Within DFT-r2SCAN, tetragonal In2PdZr (space group P4/mmm) is found to have an electronic density of states near the Fermi level (within about 0.4 eV) of 0.418 states/eV per atom.
Within HISS, a neutral native Ta interstitial in monoclinic S3Se5TaW3 (space group Cm) (24-atom host supercell) (remark: doubtful: the cells may differ in a second way, such as a distortion that only some of them made, so their differences needn't come from the stated change) is found to have an electronic density of states near the Fermi level (within about 0.4 eV) of 0.172 states/eV per atom.
The neutral Ge vacancy (site 1 of 5) in monoclinic Ge7Sn (space group C2/m) (32-atom host supercell) was studied in DFT-PBEsol, where its electronic density of states near the Fermi level (within about 0.4 eV) equals 0.207 states/eV per atom.
Hf2Ga2Al (space group P4/mbm) was studied in r2SCAN+D3(BJ)+SOC, where its electronic density of states near the Fermi level (within about 0.4 eV) equals 0.412 states/eV per atom.
Within MS2, a neutral Nb antisite on the Mo site in tetragonal Mo2NbSi8W (space group I4/mmm) (24-atom host supercell) is found to have an electronic density of states near the Fermi level (within about 0.4 eV) of 0.255 states/eV per atom.
A Cu-for-Ni substitution (4-fold site) in tetragonal La2Ni3RuSi4 (space group P-4m2) (16.7% Cu doping) was studied in vdW-DF3-opt1, where its electronic density of states near the Fermi level (within about 0.4 eV) equals 0.537 states/eV per atom.
Si substituting for C in Hf4GeC2P (space group P-6m2) (1 in 8) was studied in DFT-HSE06, where its electronic density of states near the Fermi level (within about 0.4 eV) equals 0.257 states/eV per atom.
Within PBEsol+SOC, the neutral Se vacancy (5-fold site) in tetragonal Co9Se8 (space group I4/mmm) (34-atom host supercell) is found to have an electronic density of states near the Fermi level (within about 0.4 eV) of 0.774 states/eV per atom, a total magnetic moment per cell of 4.208 μ_B, a largest single-site spin moment (m_max) of 1.078 μ_B and a maximum absolute site-resolved orbital moment m_orb of 0.060 μ_B.
Within DFT-PBEsol, the neutral Sn vacancy (next to 6 Te) in trigonal AsSn2Te (space group P-3m1) (36-atom host supercell) is found to have an electronic density of states near the Fermi level (within about 0.4 eV) of 0.449 states/eV per atom.
A Ti-for-Sc substitution (8-fold site) in rhombohedral GaPtSc4Zn2 (space group R-3m) (1 out of 16) was studied in DFT-r2SCAN, where its electronic density of states near the Fermi level (within about 0.4 eV) equals 0.520 states/eV per atom.
The neutral Li vacancy in double perovskite Ba2LiO6Os (40-atom host supercell) was studied in AM05, where its electronic density of states near the Fermi level (within about 0.4 eV) equals 0.471 states/eV per atom.
tetragonal GaMg2Ti (space group P4/mmm) was studied in MS-PBEl, where its electronic density of states near the Fermi level (within about 0.4 eV) equals 0.544 states/eV per atom.
Within DFT-r2SCAN, tetragonal Ag2CaF8Sr (space group I422) is found to have an electronic density of states near the Fermi level (within about 0.4 eV) of 0.448 states/eV per atom and a CaAgF4–SrAgF4 mixing energy (I4/mcm endmembers as reference) of 2.845 meV atom⁻¹.
Within DFT-r2SCAN, Ti2TaRu6Al3 (space group P-3m1) is found to have an electronic density of states near the Fermi level (within about 0.4 eV) of 0.663 states/eV per atom.
Within r2SCAN-L, tetragonal Al5MoRhW (space group P4/mmm) is found to have an electronic density of states near the Fermi level (within about 0.4 eV) of 0.638 states/eV per atom.
Within DFT-HSE06, Na substituting for Ca in CaRhAl5 (space group P4/mmm) (1 in 4) (remark: doubtful) is found to have an electronic density of states near the Fermi level (within about 0.4 eV) of 0.314 states/eV per atom.